Computed values

With r2SCAN on HSE06 geometries, we obtain for aluminum-site zinc in aluminium nitride (defect charge +1, total spin 1, approximate point group Cs) a net spin on all the Al atoms of 0.01 electrons, a net spin on all the N atoms of 1.88 electrons and a net spin on all the Zn atoms of 0.11 electrons.
With DFT-r2SCAN, we obtain for an O atom (neighbours Ga at 1.82 Å (which has 4 O), In at 2.11 Å (5 O), In at 2.12 Å (6 O); 2.75 Å from the defect) at an O vacancy (charge +2; the missing O was bonded to 1 In and 2 Ga; nearest metals In at 2.2 Å, Ga at 2.4 Å, Ga at 3.2 Å, In at 3.7 Å and Ga at 3.8 Å) in amorphous In-Ga-Zn oxide (In:Ga:Zn = 3:2:1) (remark: not checked against measurements; a learned potential made the glass; without the cell's charged background, about 0.2 eV higher per unit of positive charge; with the core hole its sign may differ) an initial-state O 1s binding-energy shift (relative to its element's mean in the defect-free film) of 0.00 eV and an initial-state O 1s binding-energy shift (relative to the same atom without the defect) of 0.44 eV.
With TASK on r2SCAN geometries, we obtain for wurtzite CdSe (P6₃mc) with an Al-for-Cd substitution of 6.25%, 1.1×10²¹ per cm³ (non-SOC calculation, ordered array of charge-neutral dopants, undoped r2SCAN+rVV10 cell parameters) (remark: the same calculation in HSE06 missed its lab check) an optical effective mass along c (undoped host with as many electrons in rigid bands) of 0.441 m_e and an optical effective mass perpendicular to c (undoped host with as many electrons in rigid bands) of 0.492 m_e.
Calculations on a bilayer of H-MoSTe (Te-Mo-S from the bottom) on H-MoSTe (S-Mo-Te from the bottom) sliding from AbA BaB to AbA CbC stacking (stacking sequence read from the bottom up, capital letters denote anions) with DFT (LDA) (remark: not checked against measurements; the LDA lacks long-range dispersion) yield an interlayer binding energy (in AbA BaB stacking) of 15.08 meV/Å².
Calculations on the vacancy–germanium complex (V_O–Ge_La) in hexagonal lanthanum(III) oxide (charge 0, spin 1/2, on the O site with 4 La at a mean 2.39 Å, about Cs symmetry, nucleus: O with 1 Ge at 1.91 Å and 3 La at 2.49 to 2.64 Å, 1.91 Å from the atom with the most spin, mean of 2 alike) with DFT-HSE06 (remark: this charge is never the stable one) yield an isotropic ¹⁷O hyperfine coupling a of -4.43 MHz, an axial ¹⁷O hyperfine coupling b (A∥ = a + 2b) of -7.98 MHz, a quadrupole coupling eQVzz/h of ¹⁷O of -3.75 MHz, a field-gradient asymmetry η of 0.17, a net spin on the atom (in its Voronoi cell) of 0.049 electrons and a net s spin on the atom (in its PAW sphere) of 0.001 electrons.
With DFT-r2SCAN, we obtain for an In atom (bonded to 5 O at 2.10 to 2.29 Å) in amorphous In-Ga-Zn oxide (In:Ga:Zn = 5:1:6) (defect-free, quenched sample 6) (remark: such values missed their lab check, which had only other elements; a learned potential made the glass) a quadrupole coupling C_Q of ¹¹⁵In of -223 MHz and a field-gradient asymmetry η of 0.48.
With DFT-PBEsol, we obtain for the band of the Hf-O stretch of O bonded to Hf and Mo (mixed with the Mo-O stretch of O bonded to three Hf and Mo; Hf-O stretch of O bonded to two Hf and Mo; one mode per cell) at the reacting site after the step MoO2Cl2 → MoO2Cl* + Cl* on bare (-111) surface of monoclinic HfO2 (1.3 nm² surface cell) (remark: the product may have lower forms) a mean length of the stretching bonds of 2.272 Å.
With r2SCAN ΔSCF on r2SCAN+rVV10 geometries, we obtain for a C atom (bonded to H and 2 C; one of 4 alike) of intact adsorbed benzotriazole on bare NiAl (110) substrate (surface coverage 1.08 nm⁻²) (remark: not checked against measurements) a core-level C 1s binding-energy shift (relative to C bonded to H and 2 C in gaseous benzotriazole, a mean over 4 such atoms, after adding the adsorbate-free surface's work function) of -1.26 eV, an initial-state part of the C 1s shift (relative to C bonded to H and 2 C in gaseous benzotriazole, a mean over 4 such atoms, after adding the adsorbate-free surface's work function) of 1.45 eV and a final-state (screening) part of the C 1s shift (relative to C bonded to H and 2 C in gaseous benzotriazole, a mean over 4 such atoms, after adding the adsorbate-free surface's work function) of -2.71 eV.
Calculations on the exchange reaction RhF6(g) + BCl3(g) → RhClF5(g) + BCl2F(g) with ωB97X-D3(BJ) yield a Rh-F distance (reacting bond in the first reactant) of 1.81 Å, a Rh-F Mayer bond order (reacting bond in the first reactant) of 0.90, a Hirshfeld charge on the Rh in the first reactant of 1.05 e, a B-Cl distance (reacting bond in the second reactant) of 1.74 Å, a B-Cl Mayer bond order (reacting bond in the second reactant) of 1.33 and a Hirshfeld charge on the B in the second reactant of 0.16 e.
Calculations on an In atom (bonded to 6 O; 3.77 Å from the defect) at an O vacancy holding one H (charge +1; as H on metal; the missing O was bonded to 4 In; nearest metals In at 2.1 Å, In at 2.2 Å, In at 2.4 Å, In at 2.7 Å and Zn at 3.0 Å) in amorphous indium gallium zinc oxide with an atomic ratio of In:Ga:Zn = 2:1:3 with DFT-r2SCAN (remark: such values missed their lab check, which had only other elements; a learned potential made the glass; the sign means little, as η is near 1) yield a quadrupole coupling C_Q of ¹¹⁵In of 140 MHz and a field-gradient asymmetry η of 0.93.
Calculations on Zn on N's site in Ta2N (space group P-31m) (the lowest of the inequivalent sites, rich limits set by the pure elements or spontaneous vacancies, ignoring other compounds) with DFT-r2SCAN (remark: not checked against measurements) yield a solution energy (Ta-rich, Zn from bulk Zn) of 3.65 eV and a solution energy (N-rich, Zn from bulk Zn) of 6.74 eV.
Calculations on Hf on Si's site next to interstitial Cu in alpha-quartz SiO2 (space group P3221) (in its lowest form at each charge) with DFT-HSE06 (remark: not checked against measurements) yield a relaxation volume (charge +1, Fermi level at the valence band top) of 27.8 Å³, a relaxation volume (charge +1, Fermi level at the conduction band bottom) of 44.7 Å³, a slope of the formation energy with tensile biaxial strain in the (001) plane (charge +1, Fermi level at the valence band top) of -115 meV/%, a slope of the formation energy with tensile strain under uniaxial stress along [100] (charge +1, Fermi level at the valence band top, minimum over orientations) of -85 meV/% and a slope of the formation energy with tensile strain under uniaxial stress along [100] (charge +1, Fermi level at the valence band top, maximum over orientations) of 2 meV/%.